At the Boltzmann equation in r2SCAN+rVV10 level, GaAg2Te3 in No. 9 (remark: without scattering by electrons; metallic, and in good metals electrons carry most of the heat; the lattice part leaves out scattering by electrons, so may be too high) shows a lattice thermal conductivity anisotropy ratio κ_max/κ_min at 300 K (BTE, r2SCAN) of 1.14, a minimum principal component of κ_ph(300 K) from the BTE at the r²SCAN level of 1.48 W/(m K) and an average lattice thermal conductivity at 300 K (r2SCAN+rVV10) of 1.57 W/(m K).
At the Boltzmann equation in r2SCAN level, CrAlMgO4 spinel in No. 74 (remark: without scattering by spins) shows a lattice thermal conductivity anisotropy ratio κ_max/κ_min at 300 K (BTE, r2SCAN) of 1.16, a minimum principal component of κ_ph(300 K) from the BTE at the r²SCAN level of 37.88 W/(m K) and a directionally averaged lattice thermal conductivity κ_L at 300 K from the r2SCAN phonon BTE of 41.68 W/(m K).
At the Boltzmann equation in r2SCAN level, Mn2BaO4 in No. 11 (remark: without scattering by spins) shows a lattice thermal conductivity anisotropy ratio κ_max/κ_min at 300 K (BTE, r2SCAN) of 3.24, a minimum over directions of the r2SCAN lattice thermal conductivity (LTC) at 300 K of 2.76 W/(m K) and a directionally averaged lattice thermal conductivity κ_L at 300 K from the r2SCAN phonon BTE of 4.94 W/(m K).
At the Boltzmann equation in r2SCAN+rVV10 level, MgAgBi in F-43m (remark: without scattering by electrons; metallic, and in good metals electrons carry most of the heat; the lattice part leaves out scattering by electrons, so may be too high) shows a lattice thermal conductivity anisotropy ratio κ_max/κ_min at 300 K (BTE, r2SCAN) of 1.00, a minimum principal component of κ_ph(300 K) from the BTE at the r²SCAN level of 2.91 W/(m K) and an average lattice thermal conductivity at 300 K (r2SCAN+rVV10) of 2.91 W/(m K).
According to Boltzmann equation in r2SCAN, PbSc2S in No. 160 (remark: without scattering by electrons; metallic, and in good metals electrons carry most of the heat; the lattice part leaves out scattering by electrons, so may be too high) has a lattice thermal conductivity anisotropy ratio κ_max/κ_min at 300 K (BTE, r2SCAN) of 1.36, a minimum principal component of κ_ph(300 K) from the BTE at the r²SCAN level of 3.30 W/(m K) and a directionally averaged lattice thermal conductivity κ_L at 300 K from the r2SCAN phonon BTE of 4.09 W/(m K).
According to Boltzmann equation in r2SCAN+rVV10, MgP2 in No. 33 has a lattice thermal conductivity anisotropy ratio κ_max/κ_min at 300 K (BTE, r2SCAN) of 1.33, a minimum principal component of κ_ph(300 K) from the BTE at the r²SCAN level of 10.13 W/(m K), a mean relative phonon linewidth at 300 K (dispersion-corrected r2SCAN) of 1.0 % and a directionally averaged lattice thermal conductivity κ_L at 300 K from the r2SCAN phonon BTE of 11.47 W/(m K).
According to Boltzmann equation in r2SCAN, Cu2SiTe3 in No. 9 has a lattice thermal conductivity anisotropy ratio κ_max/κ_min at 300 K (BTE, r2SCAN) of 1.06, a minimum principal component of κ_ph(300 K) from the BTE at the r²SCAN level of 6.09 W/(m K), a mean relative spectral width of the phonon modes at 300 K from Boltzmann transport theory at the r²SCAN level of 1.28 %, a directionally averaged lattice thermal conductivity κ_L at 300 K from the r2SCAN phonon BTE of 6.23 W/(m K) and an isotropically averaged lattice contribution to the thermal conductivity for a crystallite size of 20 nm at 300 K (DFT, r2SCAN) of 1.54 W/(m K).
At the Boltzmann equation in r2SCAN+rVV10 level, CuGaSnS4 in I-4 shows a lattice thermal conductivity anisotropy ratio κ_max/κ_min at 300 K (BTE, r2SCAN) of 1.31, a minimum principal component of κ_ph(300 K) from the BTE at the r²SCAN level of 8.73 W/(m K), a mean relative phonon linewidth at 300 K (dispersion-corrected r2SCAN) of 1.2 % and a directionally averaged lattice thermal conductivity κ_L at 300 K from the r2SCAN phonon BTE of 9.65 W/(m K).
At the Boltzmann equation in r2SCAN level, Sn9TiO20 in No. 12 shows a lattice thermal conductivity anisotropy ratio κ_max/κ_min at 300 K (BTE, r2SCAN) of 1.40, a minimum principal component of κ_ph(300 K) from the BTE at the r²SCAN level of 20.02 W/(m K), a mean relative spectral width of the phonon modes at 300 K from Boltzmann transport theory at the r²SCAN level of 0.97 % and an orientationally averaged κ_lat at 300 K from r2SCAN of 23.8 W/(m K).
Measurements on Gd2O3 (Ia-3) find a thermal conductivity of 0.1 W/(cm K). According to Boltzmann equation in r2SCAN, monoclinic Gd2O3 in C2/m (remark: without scattering by spins) has a lattice thermal conductivity anisotropy ratio κ_max/κ_min at 300 K (BTE, r2SCAN) of 1.28, a minimum principal component of κ_ph(300 K) from the BTE at the r²SCAN level of 2.66 W/(m K), a directionally averaged lattice thermal conductivity κ_L at 300 K from the r2SCAN phonon BTE of 3.04 W/(m K) and an isotropically averaged lattice contribution to the thermal conductivity for a crystallite size of 20 nm at 300 K (DFT, r2SCAN) of 1.73 W/(m K).
According to Boltzmann equation in r2SCAN, CrYB4 in No. 55 (remark: without scattering by electrons or spins) has a lattice thermal conductivity anisotropy ratio κ_max/κ_min at 300 K (BTE, r2SCAN) of 1.26, a minimum principal component of κ_ph(300 K) from the BTE at the r²SCAN level of 46.53 W/(m K) and an orientationally averaged κ_lat at 300 K from r2SCAN of 51.5 W/(m K).
At the Boltzmann equation in r2SCAN+rVV10 level, In3AgSb2Te2 in No. 115 (remark: without scattering by electrons) shows a lattice thermal conductivity anisotropy ratio κ_max/κ_min at 300 K (BTE, r2SCAN) of 1.61, a minimum principal component of κ_ph(300 K) from the BTE at the r²SCAN level of 1.94 W/(m K) and an average lattice thermal conductivity at 300 K (r2SCAN+rVV10) of 2.72 W/(m K).